First-principles data

r2SCAN run on Si at the (10-11)[1-210] symmetric tilt grain boundary in hcp Ru, most stable site, one solute atom per 0.66 nm² finished: distance from the Si solute to the nearest Ru atom = 2.50 Å, net Bader charge of the Si solute = 0.40 e, volume of the Voronoi polyhedron around the Si solute = 12.9 Å3
r2SCAN run on Si_Al substitutional defect at the Σ7 (321)[-111] symmetric tilt GB in RuAl (CsCl type), ground-state solute position, one solute per 1.00 nm² of boundary finished: distance from the Si solute to the nearest Ru atom = 2.37 Å, distance from the Si solute to the nearest Al atom = 2.71 Å, net Bader charge of the Si solute = 0.71 e, volume of the Voronoi polyhedron around the Si solute = 12.2 Å3
r2SCAN run on Si incorporated on an interfacial Sc lattice site in a commensurate Al3Sc(111)/Ru(0001) heterostructure, most stable site, one solute atom per 0.87 nm², matched at 3:13 surface cells, rotated by 16.1°, Ru strained by 2.7% and 2.7% (remark: an idealized interface, with no sites tried inside the Ru) finished: distance from the Si solute to the nearest Ru atom = 2.28 Å, distance from the Si solute to the nearest Al atom = 2.47 Å, net Bader charge of the Si solute = -0.59 e, volume of the Voronoi polyhedron around the Si solute = 15.2 Å3